First-principles data

PBEsol gives an isolated V adatom on Ru(10-10) a nearest-neighbour distance to Ru at the saddle point for the most facile hop of 2.14 Å, an adatom height at the transition state of the easiest hop, relative to the clean surface's outermost atom of 1.31 Å, a Bader charge in the transition state (TS) of the easiest hop of 0.80 e and an unsigned Hirshfeld spin moment of the adatom in the transition state for the easiest hop of 0.00 μB.